Simulation summary

| formula | space group | case | method | remark | result |
|---|---|---|---|---|---|
| freestanding ZrO<sub>2</sub> membrane with (-111) faces and 5 cation layers, derived from the monoclinic P21/c polymorph | - | ε<sub>xx</sub> = ε<sub>yy</sub> = +1.5%, clean slab | LDA on r²SCAN+rVV10 geometries | not checked against measurements | surface energy per unit area (mean of both faces, relative to the equally strained crystal) 1.35 J m-2; E<sub>rel</sub> (ref. bulk m-phase, P21/c, at zero strain) 427.2 meV per cation; bulk energy difference ΔE (equally strained parent crystal minus unstrained monoclinic P21/c) 42.7 meV per cation; abs. face-to-face vacuum-level offset 0.00 eV |
| gas-phase electron-impact dissociative ionization e + AlCl3(C2H4) → AlCl3⁺ + C2H4 + 2e | - | - | B2GP-PLYP-D3(BJ)//ωB97X-D3(BJ) | not checked against measurements | thermochemical onset at 0 K 11.93 eV |
| dissociation of adsorbed CF<sub>3</sub>C(O)<sub>2</sub>CHC(O)CF<sub>2</sub>O into adsorbed CF<sub>3</sub>C(O)<sub>2</sub>CHC(O)CFO and F on Cu(111) | - | - | optB88-vdW//rev-vdW-DF2 | the same calculation in rev-vdW-DF2 missed its lab check; the saddle is mainly another motion than the bond's breaking | forward activation barrier from the adsorbed reactant 0.22 eV |
| the gas-phase reaction TaMe5 + H2O → TaMe4(OH) + CH4 | - | - | transition-state theory on ωB97M(2)//PBE0-D3(BJ) | not checked against measurements; the barrier from the reactants' complex may be much higher | log10 of the pseudo-first-order rate constant in s⁻¹ at 100 Pa of co-reactant and 200 °C 1.0; log10 of the pseudo-first-order rate constant in s⁻¹ at 100 Pa of co-reactant and 300 °C 1.2; log10 of the pseudo-first-order rate constant in s⁻¹ at 100 Pa of co-reactant and 400 °C 1.4 |
| cyclo[CH(SiCl3)CHCHCHCH] adsorbed on Si-terminated TiSi(210) (axes b < c < a) | - | - | RPBE//rev-vdW-DF2 | the same calculation in rev-vdW-DF2 missed its lab check | chemisorption or physisorption energy (negative if bound) 0.33 eV; energy of formation from HCl(g), SiH<sub>4</sub>(g), CH<sub>4</sub>(g) and H<sub>2</sub>(g) 4.84 eV |
| bare Co(0001) | - | reaction Hf(NO3)4 → HfN4O12* (with its ring open), 0.84 nm² cell | rev-vdW-DF2//r²SCAN+rVV10 | r2SCAN+rVV10 missed its lab check on barriers; a lower path may exist | ΔE‡ relative to the separated reactants -2.06 eV |
| face-centered cubic metallic rhodium | - | Pt–vacancy pair, in the most stable geometry along its diffusion pathway | PBEsol | a rival form or path lies close; this method missed its lab check | relaxation volume -3.4 Å3 |
| gaseous S2F10 | - | name: disulfur decafluoride | ωB97X-D3(BJ) | - | smallest sulfur-fluorine bond distance 1.570 angstrom; maximum bond length d<sub>max</sub>(S–F) 1.582 angstrom; S–S interatomic distance 2.271 angstrom |
| amorphous mixed oxide of indium, gallium and zinc in the atomic proportions 1:2:1 | - | O atom (neighbours Zn at 1.93 Å (which has 5 O), Zn at 1.99 Å (4 O), Zn at 2.02 Å (4 O), In at 2.22 Å (4 O); 2.91 Å from the defect) at an O vacancy holding one H (charge 0; as H on metal; the missing O was bonded to 1 In, 2 Ga and 1 Zn; nearest metals Ga at 1.7 Å, In at 1.8 Å, Ga at 2.1 Å, Zn at 2.6 Å and Zn at 3.6 Å) | r2SCAN | a learned potential made the glass; this form is never the stable one in HSE06 | l = 0 component of the spin population in the atom's PAW augmentation sphere 0.004 electrons; p spin population ρ<sub>p</sub> inside the atom's PAW sphere 0.048 electrons |
| SnAuLa | P6<sub>3</sub>mc | r2SCAN-optimized geometry | LAK + Boltzmann transport with a constant mean free path | the same calculation in r2SCAN missed its lab check; its Fermi surface is small, so slight doping could change this greatly | apparent charge-carrier density from the modulus of the mean Hall constant at 295 K 0.114 ×10²² cm⁻³; μ<sub>Hall</sub>/ℓ (T = 295 K, MFP ℓ in nm) 2.35 cm² V⁻¹ s⁻¹ |
| the aqueous cleavage of the Si-N bond of Si(NHSiH3)F2-NHSiH3 (a cluster model of silicon nitride) by acid hydrolysis with H3O⁺ | - | 3 further explicit waters, etchant at 1 mol/L, associative path | LC-ωPBE-D3(BJ)/SMD//B3LYP-D4 | this method missed its lab check; ωB97M-V's Si-N barriers are far below those from measured etch rates | ΔG‡ at 25 °C (maximum rise in G from the reactants or any prior minimum) 62.2 kJ mol⁻¹; log10 of the Eyring rate constant per bond (s⁻¹) at 25 °C and 1 M etchant 1.9 |
| dihafnium silicide | I4/mcm | Si-site Cl | RPBE + defect scattering theory | not checked against measurements | average residual resistivity per at.% over crystal directions, dilute limit 15.8 μΩ cm per at.% |
| gaseous SiH3(SiMe3) | - | name: (trimethylsilyl)silane | binary-encounter-Bethe (BEB) theory on Hartree-Fock orbitals with an ωB97M-V threshold | not checked against measurements | σ<sub>max</sub> (total electron-impact ionization) 16.4 Å²; electron energy at the ionization cross section maximum 67 eV |
| polar orthorhombic (Pca21) HfO2 with Al on 6.25% of the cation sites and compensating vacancies on 1.56% of the O sites | - | (001) film at +1% biaxial strain, one quasi-random Hf30Al2O63 cell, lowest unconstrained path found for polarization reversal in 32 formula units | HSE06 on r²SCAN+rVV10 geometries | not checked against measurements | transition-state energy for polarization switching, relative to the initial polar state 37.0 meV per formula unit |
| dipolar dissociation (DD) channel e⁻ + WHCl<sub>2</sub> → H⁻ + [WCl<sub>2</sub>]⁺ + e⁻ (gas phase) | - | - | B2GP-PLYP-D3(BJ)//ωB97X-D3(BJ) | not checked against measurements | thermochemical onset at 0 K 10.35 eV |
| second intermediate in the aqueous cleavage of the Si-Si bond of SiF3-Si(SiH3)3 (a cluster model of silicon) by water | - | 3 further explicit waters, in pure water, associative path; at this point: with the bond broken and a new group on the center | B3LYP-D4/C-PCM | - | length of the Si–Si bond to the leaving group 3.984 angstrom; Si–O distance to the incoming group 1.594 angstrom; bond angle between the newly attached and departing groups 51 ° |